Simulation summary

r²SCAN gives the (101) NiRe surface in P4/mmm, #123 (non-spin-polarized) a surface energy of 2.51 J/m2.